Computed values

formula  space group  system  functional  density of states within about 0.2 eV of the Fermi level [states/eV per atom]
NbW2 intermetallic  Fmmm  (010) slab, slab thickness = 11.4 Å  PBE  0.711
HfW intermetallic  Cmmm  (100) slab, slab thickness = 11.7 Å  PBEsol  1.229